First-principles data

According to DD-PBE0 on HSE06 geometries, the (Mn<sub>Ga</sub>–In<sub>Ga</sub>) defect complex in α-gallium nitride (charge +1, spin 3/2, about C1 symmetry, nucleus: Ga with 4 N at 1.92 to 1.95 Å, 3.26 Å from the atom with the most spin) has a quadrupole coupling eQVzz/h of ⁶⁹Ga of 11.2 MHz and a net spin on the atom (in its Voronoi cell) of 0.013 electrons.